{"formula": "near-interface dangling-bond defect on a C atom bonded to three Si atoms, in SiO2 on the polar (0001)/(000-1) surfaces of 4H-SiC", "case": "0.8 Å into the 4H-SiC from interface 2, the C face, (000-1), of 4H-SiC against SiO2, total charge 0, reaction: C-H + H2O → C-OH + H2", "xc": "DFT-r2SCAN", "remark": "one path at one site in one model; the reactants have a lower arrangement; not checked against measurements", "energy of the initial state relative to the neutral passivated site alone and H2O in the gas [eV]": -0.07}